DFT results

LaPbAlNbO6 (space group F-43m), +2% biaxial strain in the (111) plane, other dimensions held by r2SCAN -> mean distance to the nearest neighbour 2.088 Å, shortest distance from Nb to its first shell of neighbours 2.034 Å, longest distance from Nb to its first shell of neighbours 2.058 Å
TiPbS2Se2 (space group P3m1, No. 156), (0001) plane strained biaxially by +1.5%, remaining dimensions unchanged by rev-vdW-DF2 -> mean distance to the nearest neighbour 2.627 Å, shortest distance from Ti to its first shell of neighbours 2.474 Å, longest distance from Ti to its first shell of neighbours 2.639 Å